DFT results

Q: What does PBEsol give for Y₈Zn₂In (C2/m) (remark: without LO-TO splitting)?
A: The highest optical phonon frequency at Γ is 195 cm⁻¹.

Task: estimate the EAM (force field) result for CoPt (P3̄m1) (remark: without LO-TO splitting).
Answer: highest optical phonon frequency at Γ 298 cm⁻¹

Q: What does SevenNet-l3i5 (machine-learned potential) give for HfIn₂ (I4₁/amd) (remark: without LO-TO splitting)?
A: The highest optical phonon frequency at Γ is 130 cm⁻¹.

Task: estimate the MACE-MPA-0 (machine-learned potential) result for Fe2CoNi4 (I4/mmm) (remark: without LO-TO splitting).
Answer: highest optical phonon frequency at Γ 260 cm⁻¹

Q: What does PET-OMAD-S (machine-learned potential) give for CsInBr₃ (P1̄) (remark: without LO-TO splitting)?
A: The highest optical phonon frequency at Γ is 222 cm⁻¹.

Task: estimate the PBEsol result for MnRhNiGa (F-43m) (remark: without LO-TO splitting).
Answer: highest optical phonon frequency at Γ 249 cm⁻¹

Task: estimate the PET-MAD-S 1.6+D3(BJ) (machine-learned potential) result for Sn₃S₄Se₂ (C2/m) (remark: without LO-TO splitting).
Answer: highest optical phonon frequency at Γ 331 cm⁻¹

Q: What does rVV10 give for VTaCSe₂ (P3m1) (remark: without LO-TO splitting)?
A: The highest optical phonon frequency at Γ is 559 cm⁻¹.

Q: What does rVV10 give for HfSn2S4Se2 (C2/m) (remark: without LO-TO splitting)?
A: The highest optical phonon frequency at Γ is 301 cm⁻¹.

Task: estimate the PET-MAD-S 1.6 (machine-learned potential) result for Ag₂HgSiS₃Se (Cm) (remark: without LO-TO splitting).
Answer: highest optical phonon frequency at Γ 490 cm⁻¹

Q: What does PBEsol give for Rh₅AgIn₄ (P4/mmm) (remark: without LO-TO splitting)?
A: The highest optical phonon frequency at Γ is 205 cm⁻¹.

Q: What does PET-OMat-S (machine-learned potential) give for MnCuGa (P-6m2) (remark: without LO-TO splitting)?
A: The highest optical phonon frequency at Γ is 255 cm⁻¹.